r2SCAN predicts that trigonal In2Al2NSb3 (space group P3m1) has a volume of 27.1 Å^3/atom.